HSE06 gives a neutral missing Na atom in NaIrS$_2$ in P$\bar{3}$m1 (36-atom cell) a calculated widest gap near the Fermi level of 2.184 eV and a calculated gap between filled and empty levels of 0.000 eV. HSE06 gives a Hf dopant on an In site in ZnInAlTe$_4$ in I$\bar{4}$ (1 in 5) a calculated widest gap near the Fermi level of 1.559 eV, a net spin moment of the cell of 1 μB and a largest spin moment on one atom of 0.416 μB.